Computed values

## F-43m BN(110) on P-3m1 Tm2O2S(0001)
r2SCAN+rVV10 with HSE06 band edges results
remark: 4f levels left out
hole barrier from BN into Tm2O2S: -0.739 eV
electron barrier from Tm2O2S into BN: 0.921 eV

## I41/amd SrCu2O2(100)/Fd-3m Si(110) stack
r2SCAN+rVV10 with HSE06 band edges results
hole barrier from SrCu2O2 into Si: -1.06 eV
electron barrier from Si into SrCu2O2: 0.913 eV

## P63mc ZnS(0001)A [4H polytype]/Fd-3m C(111) stack
r2SCAN+rVV10 with HSE06 band edges results
hole barrier from ZnS into C: 0.624 eV
electron barrier from C into ZnS: -1.24 eV

## Fm-3m SrO(100)/Pm-3m CsPbCl3(100) stack
r2SCAN+rVV10 with HSE06 band edges results
hole barrier from SrO into CsPbCl3: -0.724 eV
electron barrier from CsPbCl3 into SrO: 2.50 eV

## P4/nmm LaOF(101)/P-3m1 CaZn2P2(0001) stack
r2SCAN+rVV10 with HSE06 band edges results
hole barrier from LaOF into CaZn2P2: -3.33 eV
electron barrier from CaZn2P2 into LaOF: 1.56 eV

## P63/mmc WS2(0001)/P63mc ZnO(0001)B stack, lattice match 2
r2SCAN+rVV10 with HSE06 band edges results
hole barrier from WS2 into ZnO: 0.259 eV
electron barrier from ZnO into WS2: -0.759 eV

## R-3m KDyS2(0001)/I-42d CuGaSe2(101) stack
r2SCAN+rVV10 with HSE06 band edges results
remark: 4f levels left out
hole barrier from KDyS2 into CuGaSe2: 1.09 eV
electron barrier from CuGaSe2 into KDyS2: 2.89 eV

## F-43m AgI(110)/I-42d CuGaSe2(110) stack
r2SCAN+rVV10 with HSE06 band edges results
hole barrier from AgI into CuGaSe2: -0.439 eV
electron barrier from CuGaSe2 into AgI: 0.473 eV

## Fm-3m ZrO2(111) on R-3m KYS2(0001)
r2SCAN+rVV10 with HSE06 band edges results
hole barrier from ZrO2 into KYS2: -4.36 eV
electron barrier from KYS2 into ZrO2: -2.62 eV

## Pnnm PtO2(110) on F-43m CdTe(110)
r2SCAN+rVV10 with HSE06 band edges results
hole barrier from PtO2 into CdTe: -0.815 eV
electron barrier from CdTe into PtO2: 0.00724 eV

## P-4m2 CdZnTe2(100) [zincblende (110)]/P213 FeSi(110) stack
r2SCAN+rVV10 with HSE06 band edges results
hole barrier from CdZnTe2 into FeSi: -0.421 eV
electron barrier from FeSi into CdZnTe2: -0.347 eV

## P-31m CaSb2O6(10-12) on Cmcm Ta3N5(110)
r2SCAN+rVV10 with HSE06 band edges results
hole barrier from CaSb2O6 into Ta3N5: -2.30 eV
electron barrier from Ta3N5 into CaSb2O6: 0.267 eV